Simulation summary

Task: estimate the spin-polarized r2SCAN+rVV10 on geometries relaxed without spin result for a CoAl(110)/Pca2_1-Hf$_{0.5}$Zr$_{0.5}$O$_{2}$(001)/CoAl(110) heterostructure under short-circuit boundary conditions (8 cation planes thick, ordered alloy, CsCl-type CoAl strained to fit the film, abrupt single-domain model, polarization counted from cubic fluorite, polarized from bottom to top, with one O moved from the film's outermost layer into the electrode at the top interface, one per 79 Å², neutral cell) (remark: not checked against measurements; the electrode is strained by up to 6.9%; an unfinished lab check has two electrodes in the wrong order).
Answer: ΔE for O transfer (film → electrode) 3.05 eV

Task: estimate the LDA on r2SCAN+rVV10 geometries result for a shorted capacitor of polar (Pca21) Hf0.5Zr0.5O2 (001) between Pt(110) electrodes (8 cation planes thick, ordered alloy, fcc Pt strained to fit the film, abrupt single-domain model, polarization counted from cubic fluorite, polarized from bottom to top, with one O moved from the film's outermost layer into the electrode at the top interface, one per 79 Å², neutral cell) (remark: not checked against measurements; the electrode is strained by up to 5.7%; an electrode reconstructed; the defect is spread over several sites; includes a change in the film far from the defect; includes the electrode's rearranging; an unfinished lab check has two electrodes in the wrong order).
Answer: ΔE for O transfer (film → electrode) 2.92 eV